When β-Mg<sub>3</sub>As<sub>2</sub> is calculated with DFT (PBEsol), the ΔH<sub>f</sub> is -0.61 eV per atom. When Mg3As2 (phase not stated) is measured, the formation enthalpy is -371.5 kJ/mol (298 K).
When NiCoRuSi<sub>6</sub> (space group P3m1, #156) (under uniaxial strain of -0.75% in the [0001] direction) is calculated with PET-OMat-S (machine-learned potential), the volume per atom is 13.8 Å^3/atom.
We ran DFT (PBEsol) on AlRuTi<sub>2</sub> (space group P4/mmm, #123) and found that its volume per atom is 14.8 Å^3/atom.
When ScGdO<sub>3</sub> (space group Pmm2, #25) is calculated with MS2, the maximum atom-resolved spin moment is 6.816 μ_B.
When SnVTe<sub>4</sub> (space group P3m1, #156) (opposite spins on successive (10-10) layers) is calculated with DFT-LDA, the magnetization M is 0.00 μ_B/atom.
When Fe2CoNi (space group P3m1) is calculated with EAM (force field), the elastic stiffness c44 is 39.09 GPa, the Poisson's ratio ν<sub>H</sub> in the Hill approximation is 0.362, the longitudinal wave speed c<sub>L</sub> in a polycrystal is 4.806 km/s, the shear sound speed (polycrystalline) is 2.233 km/s and the θ<sub>D</sub> from elastic constants is 333.2 K.
When a 2D form of Sb<sub>2</sub>OTe<sub>2</sub> is calculated with HSE06@PBE, the calculated E<sub>g</sub>^dir is 1.610 eV.
When MoNbCSi (space group P3m1, #156) is calculated with MACE-MPA-0 (machine-learned potential), the ΔH<sub>f</sub> is -0.21 eV per atom.
When HfVPtSe6 (space group P3m1) is calculated with PBE+D3(BJ), the lattice constant a is 3.644 angstrom, the length of lattice vector c is 16.73 angstrom, the calculated density is 7.754 g/cc, the ⟨d<sub>NN</sub>⟩ is 2.564 angstrom, the shortest V–neighbor distance in the first coordination shell is 2.530 angstrom and the maximum distance from V to its first-shell neighbors is 2.549 angstrom.
We ran r2SCAN meta-GGA on a 2D form of SnGeSe<sub>2</sub> (uniaxial ε = +2% along the shortest lattice translation) (remark: doubtful: it relaxed to a cell whose proportions differ from the given one's by over 8%) and found that its IP is 5.11 eV.
We ran DFT (PBEsol) on Ga<sub>2</sub>Ca (space group P6<sub>3</sub>/mmc, #194) (at 2 GPa) and found that its DOS within ~0.2 eV of E<sub>F</sub> is 0.120 states/eV per atom.
We ran MACE-MPA-0 (machine-learned potential) on Al<sub>2</sub>AsSb (space group F-43m, #216) ((001) biaxial strain, ε = -1.5%) and found that its volume per atom is 26.0 Å^3/atom.